DFT results

crystal, space group, method, result
L21 Ru2MnGe, -, r2SCAN, unscreened free-carrier plasma energy ħω_p 3.83 eV; percentage of solar radiation absorbed by an opaque slab 47 %; daylight transmittance of a 10 nm film 17 %; ⟨ε2^inter⟩ (800–2500 nm) 20
MgGa2Al2, I4/mmm, r2SCAN, unscreened free-carrier plasma energy ħω_p 6.49 eV; unscreened plasma energy (minimum over polarisation directions) 4.93 eV; lowest plasmon excitation energy 14.14 eV; percentage of solar radiation absorbed by an opaque slab 35 %; daylight transmittance of a 10 nm film 5 %; bandwidth of hyperbolic dispersion 0.00 eV
MnPtGa, P-62m, r2SCAN, unscreened free-carrier plasma energy ħω_p 4.18 eV; unscreened plasma energy (minimum over polarisation directions) 4.07 eV; lowest plasmon excitation energy 14.34 eV; percentage of solar radiation absorbed by an opaque slab 43 %; daylight transmittance of a 10 nm film 25 %; bandwidth of hyperbolic dispersion 0.00 eV
RhAu2Zn5, I4/mmm, r2SCAN, unscreened free-carrier plasma energy ħω_p 6.79 eV; unscreened plasma energy (minimum over polarisation directions) 5.25 eV; lowest plasmon excitation energy 12.73 eV; −ε1/ε2 at 633 nm 0.56; percentage of solar radiation absorbed by an opaque slab 32 %; daylight transmittance of a 10 nm film 31 %
NbPtCu4, F-43m, r2SCAN, unscreened free-carrier plasma energy ħω_p 3.70 eV; lowest plasmon excitation energy 15.56 eV; percentage of solar radiation absorbed by an opaque slab 41 %; daylight transmittance of a 10 nm film 17 %; ⟨ε2^inter⟩ (800–2500 nm) 40
Ba2PtAu3, Pmm2, r2SCAN, unscreened free-carrier plasma energy ħω_p 3.58 eV; unscreened plasma energy (minimum over polarisation directions) 2.77 eV; lowest plasmon excitation energy 7.49 eV; percentage of solar radiation absorbed by an opaque slab 58 %; daylight transmittance of a 10 nm film 40 %; bandwidth of hyperbolic dispersion 0.00 eV
Cu4Ag3, C2/m, r2SCAN, unscreened free-carrier plasma energy ħω_p 8.27 eV; unscreened plasma energy (minimum over polarisation directions) 8.14 eV; −ε1/ε2 at 633 nm 2.4; percentage of solar radiation absorbed by an opaque slab 17 %; daylight transmittance of a 10 nm film 46 %; bandwidth of hyperbolic dispersion 0.00 eV
ZrAg3In, Cmcm, r2SCAN, unscreened free-carrier plasma energy ħω_p 3.83 eV; unscreened plasma energy (minimum over polarisation directions) 2.86 eV; lowest plasmon excitation energy 11.31 eV; percentage of solar radiation absorbed by an opaque slab 46 %; daylight transmittance of a 10 nm film 26 %; bandwidth of hyperbolic dispersion 0.00 eV
Ca3Ni6Sb4As2, Immm, r2SCAN, unscreened free-carrier plasma energy ħω_p 3.94 eV; unscreened plasma energy (minimum over polarisation directions) 2.56 eV; lowest plasmon excitation energy 15.38 eV; percentage of solar radiation absorbed by an opaque slab 47 %; daylight transmittance of a 10 nm film 35 %; bandwidth of hyperbolic dispersion 0.00 eV
BaYAuSi3, Fmmm, r2SCAN, unscreened free-carrier plasma energy ħω_p 2.73 eV; unscreened plasma energy (minimum over polarisation directions) 2.17 eV; lowest plasmon excitation energy 12.56 eV; percentage of solar radiation absorbed by an opaque slab 53 %; daylight transmittance of a 10 nm film 23 %; bandwidth of hyperbolic dispersion 0.00 eV
Ni3RhTe8, C2/m, r²SCAN+rVV10, unscreened free-carrier plasma energy ħω_p 3.61 eV; unscreened plasma energy (minimum over polarisation directions) 3.18 eV; lowest plasmon excitation energy 18.53 eV; −ε1/ε2 at 633 nm 0.35; percentage of solar radiation absorbed by an opaque slab 37 %; daylight transmittance of a 10 nm film 23 %
BaPd2SnSb, P21/m, r2SCAN, unscreened free-carrier plasma energy ħω_p 4.53 eV; unscreened plasma energy (minimum over polarisation directions) 3.33 eV; lowest plasmon excitation energy 11.79 eV; −ε1/ε2 at 633 nm 0.84; percentage of solar radiation absorbed by an opaque slab 40 %; daylight transmittance of a 10 nm film 54 %
Ti3Mn, Cmcm, r2SCAN, unscreened free-carrier plasma energy ħω_p 3.15 eV; unscreened plasma energy (minimum over polarisation directions) 3.00 eV; lowest plasmon excitation energy 8.56 eV; percentage of solar radiation absorbed by an opaque slab 45 %; daylight transmittance of a 10 nm film 28 %; bandwidth of hyperbolic dispersion 0.00 eV
Sc4Ir7Ge6, Im-3m, r2SCAN, unscreened free-carrier plasma energy ħω_p 2.57 eV; percentage of solar radiation absorbed by an opaque slab 53 %; daylight transmittance of a 10 nm film 17 %; ⟨ε2^inter⟩ (800–2500 nm) 10
Rh4Pd2In2C, P4/mmm, r2SCAN, unscreened free-carrier plasma energy ħω_p 3.51 eV; unscreened plasma energy (minimum over polarisation directions) 3.45 eV; lowest plasmon excitation energy 21.09 eV; −ε1/ε2 at 633 nm 0.45; percentage of solar radiation absorbed by an opaque slab 38 %; daylight transmittance of a 10 nm film 22 %
ordered Hf0.25Zr0.75Bi, Pmmn, r²SCAN+rVV10, unscreened free-carrier plasma energy ħω_p 4.22 eV; unscreened plasma energy (minimum over polarisation directions) 2.61 eV; lowest plasmon excitation energy 16.65 eV; percentage of solar radiation absorbed by an opaque slab 47 %; daylight transmittance of a 10 nm film 20 %; bandwidth of hyperbolic dispersion 0.03 eV
Sc7Ru3, C2/m, r2SCAN, unscreened free-carrier plasma energy ħω_p 2.31 eV; unscreened plasma energy (minimum over polarisation directions) 2.04 eV; lowest plasmon excitation energy 11.85 eV; percentage of solar radiation absorbed by an opaque slab 43 %; daylight transmittance of a 10 nm film 18 %; bandwidth of hyperbolic dispersion 0.00 eV
ScPd6Pb, P4/mmm, r2SCAN, unscreened free-carrier plasma energy ħω_p 3.84 eV; unscreened plasma energy (minimum over polarisation directions) 3.77 eV; percentage of solar radiation absorbed by an opaque slab 42 %; daylight transmittance of a 10 nm film 15 %; bandwidth of hyperbolic dispersion 0.00 eV; ⟨ε2^inter⟩ (800–2500 nm) 28
AgMnCr4S8, F-43m, r2SCAN, unscreened free-carrier plasma energy ħω_p 1.54 eV; lowest plasmon excitation energy 20.87 eV; percentage of solar radiation absorbed by an opaque slab 71 %; daylight transmittance of a 10 nm film 48 %; ⟨ε2^inter⟩ (800–2500 nm) 4.0
Cu3Au3Ga2, R32, r2SCAN, unscreened free-carrier plasma energy ħω_p 6.17 eV; lowest plasmon excitation energy 12.96 eV; −ε1/ε2 at 633 nm 0.58; percentage of solar radiation absorbed by an opaque slab 31 %; daylight transmittance of a 10 nm film 18 %; bandwidth of hyperbolic dispersion 0.00 eV
Sc2Ru5B2Sb, P4/mbm, r2SCAN, unscreened free-carrier plasma energy ħω_p 3.60 eV; unscreened plasma energy (minimum over polarisation directions) 2.45 eV; lowest plasmon excitation energy 21.82 eV; percentage of solar radiation absorbed by an opaque slab 49 %; daylight transmittance of a 10 nm film 29 %; bandwidth of hyperbolic dispersion 0.00 eV
Sr2SnBi2, P4/mbm, r²SCAN+rVV10, unscreened free-carrier plasma energy ħω_p 3.96 eV; unscreened plasma energy (minimum over polarisation directions) 3.63 eV; lowest plasmon excitation energy 11.07 eV; −ε1/ε2 at 633 nm 0.03; percentage of solar radiation absorbed by an opaque slab 48 %; daylight transmittance of a 10 nm film 35 %
Ra2YCr3O8, P4/mmm, r²SCAN+U, unscreened free-carrier plasma energy ħω_p 1.12 eV; unscreened plasma energy (minimum over polarisation directions) 0.52 eV; lowest plasmon excitation energy 0.53 eV; interband absorption onset energy 1.16 eV; extent of the optically clear region above the plasmon energy 0.63 eV; percentage of solar radiation absorbed by an opaque slab 83 %
CsBiN, C2/m, r²SCAN+rVV10, unscreened free-carrier plasma energy ħω_p 1.34 eV; unscreened plasma energy (minimum over polarisation directions) 1.06 eV; lowest plasmon excitation energy 9.83 eV; percentage of solar radiation absorbed by an opaque slab 66 %; daylight transmittance of a 10 nm film 53 %; bandwidth of hyperbolic dispersion 0.00 eV
La7Ir3, P63mc, r2SCAN, unscreened free-carrier plasma energy ħω_p 2.02 eV; unscreened plasma energy (minimum over polarisation directions) 1.85 eV; lowest plasmon excitation energy 10.98 eV; −ε1/ε2 at 633 nm 0.27; percentage of solar radiation absorbed by an opaque slab 40 %; daylight transmittance of a 10 nm film 29 %
V5W4Al, P4/mmm, r2SCAN, unscreened free-carrier plasma energy ħω_p 3.83 eV; unscreened plasma energy (minimum over polarisation directions) 1.79 eV; lowest plasmon excitation energy 23.23 eV; −ε1/ε2 at 633 nm 0.10; percentage of solar radiation absorbed by an opaque slab 37 %; daylight transmittance of a 10 nm film 19 %
LaY2Al, P4/mmm, r2SCAN, unscreened free-carrier plasma energy ħω_p 3.23 eV; unscreened plasma energy (minimum over polarisation directions) 1.96 eV; lowest plasmon excitation energy 12.29 eV; −ε1/ε2 at 633 nm 0.06; percentage of solar radiation absorbed by an opaque slab 41 %; daylight transmittance of a 10 nm film 21 %
BaYPd10, Pmmm, r2SCAN, unscreened free-carrier plasma energy ħω_p 3.89 eV; unscreened plasma energy (minimum over polarisation directions) 2.98 eV; lowest plasmon excitation energy 7.38 eV; −ε1/ε2 at 633 nm 0.31; percentage of solar radiation absorbed by an opaque slab 38 %; daylight transmittance of a 10 nm film 25 %
ScMnGa, Imma, r2SCAN, unscreened free-carrier plasma energy ħω_p 3.78 eV; unscreened plasma energy (minimum over polarisation directions) 3.53 eV; lowest plasmon excitation energy 15.30 eV; −ε1/ε2 at 633 nm 0.20; percentage of solar radiation absorbed by an opaque slab 45 %; daylight transmittance of a 10 nm film 33 %
SrNi2Ga2, Fddd, r2SCAN, unscreened free-carrier plasma energy ħω_p 3.38 eV; unscreened plasma energy (minimum over polarisation directions) 3.02 eV; lowest plasmon excitation energy 12.94 eV; −ε1/ε2 at 633 nm 0.53; percentage of solar radiation absorbed by an opaque slab 39 %; daylight transmittance of a 10 nm film 40 %
Mg2TiPd3, P4/mmm, r2SCAN, unscreened free-carrier plasma energy ħω_p 4.94 eV; lowest plasmon excitation energy 11.95 eV; −ε1/ε2 at 633 nm 0.32; percentage of solar radiation absorbed by an opaque slab 37 %; daylight transmittance of a 10 nm film 31 %; bandwidth of hyperbolic dispersion 0.00 eV
VCoB3, Cmcm, r2SCAN, unscreened free-carrier plasma energy ħω_p 3.60 eV; unscreened plasma energy (minimum over polarisation directions) 2.70 eV; percentage of solar radiation absorbed by an opaque slab 43 %; daylight transmittance of a 10 nm film 21 %; bandwidth of hyperbolic dispersion 0.00 eV; ⟨ε2^inter⟩ (800–2500 nm) 37